Computed values

According to PBEsol, Pt5Ti2Al7 (space group No. 65) has a formation energy of -0.8 eV/atom.